Computed values

According to DFT-PBEsol, the band of the symmetric C-H stretch of CH3 bonded to Si (3 modes per cell) at the reacting site after the step N-H* + SiMe3(NMe2) → N-SiMe3* + HNMe2 on aminated monoclinic HfO2(001) with 3.8 bridging NH2 and 3.8 bridging OH per nm² (computational cell 1.1 nm² in area) (remark: the product may have lower forms) has a bond length averaged over the stretching bonds of 1.104 Å.

According to DFT-PBEsol, the band of the Si-O stretch of OH bonded to Si (mixed with the motion of the slab's own bonds; the lower in wavenumber of 2 such; one mode per cell) at the reacting site before the step O-H* + O-HfI3* → (O)2HfI2* + HI (earlier: HfI4 binds at O-H and loses I as HI) on amorphous SiO2 with 4.1 OH per nm² (1.5 nm² cell) (remark: one small patch, and a learned potential made the glass) has a bond length averaged over the stretching bonds of 1.623 Å.